{"compound": "B2 TiRu", "space_group": "Pm3̄m, cubic", "system": "niobium atom occupying a ruthenium lattice site, 12.5% Nb", "method": "r²SCAN", "near-Fermi-level density of states (DOS, window half-width ≈ 0.4 eV) [states/eV per atom]": 0.573}
{"compound": "(112̄0)-oriented Cd₄ZnS₅ surface", "space_group": "R3m, rhombohedral", "system": "6.1 Å film", "method": "LDA", "remark": "doubtful: it includes the strain energy of another functional's geometry", "E_surf [J/m²]": 0.60}
{"compound": "ZrNiSi", "space_group": "P4/nmm, tetragonal", "system": "aluminum atom occupying a nickel lattice site, 1 in 8", "method": "r²SCAN", "energy of substitution [eV]": 0.46}
{"compound": "Ga5AlAs5Sb", "space_group": "Pm", "system": "neutral Ga vacancy (site 4 of 5), 24-atom cell", "method": "HSE06", "calculated largest spacing between adjacent energy levels near the Fermi level [eV]": 0.325, "calculated ε(lowest unoccupied) − ε(highest occupied) [eV]": 0.000}
{"compound": "TaMoN", "space_group": "P4/nmm, tetragonal", "system": "scandium atom occupying a tantalum lattice site, 1 in 8", "method": "HSE06", "energy of substitution [eV]": -1.59}
{"compound": "TiPd2", "system": "(001) film, about 9 Å thick, with Co for the outermost Pd", "method": "r²SCAN", "remark": "doubtful", "total magnetic moment per atom [μB per atom]": 0.15}
{"compound": "NaCaIrH6", "space_group": "F-43m", "system": "neutral H interstitial, 72-atom cell", "method": "r2SCANh", "remark": "doubtful", "total spin magnetic moment of the cell [Bohr magnetons]": 0.250, "largest atomic spin magnetic moment [Bohr magnetons]": 0.026}
{"compound": "Si5CGe4", "space_group": "I-4", "system": "neutral Si-on-Ge antisite, 40-atom cell, from the pure elements", "method": "r²SCAN", "energy of formation [eV]": -0.04}
{"compound": "Zr₃GeSi", "space_group": "C2/m, monoclinic", "system": "neutral vacant zirconium site (next to 2 Ge and 4 Si), 30-atom cell, from the pure elements", "method": "PBEsol", "energy of formation [eV]": 4.16}
{"compound": "Mg₄Pd₅Bi₄", "space_group": "R3m, rhombohedral", "method": "PET-OMat-S (machine-learned potential)", "single-crystal elastic constant C44 [GPa]": 18.96, "Poisson's ratio νH in the Hill approximation": 0.378}
{"compound": "CdHg3Te4", "space_group": "R3m", "system": "(11-20) surface, 11.5 Å film", "method": "PBEsol", "ionization potential [eV]": 4.92}
{"compound": "MgHgZn₃Te₅", "space_group": "R3m, rhombohedral", "system": "bismuth atom occupying a magnesium lattice site, 1 in 4", "method": "r²SCAN", "calculated largest spacing between adjacent energy levels near the Fermi level [eV]": 0.841, "calculated ε(lowest unoccupied) − ε(highest occupied) [eV]": 0.000}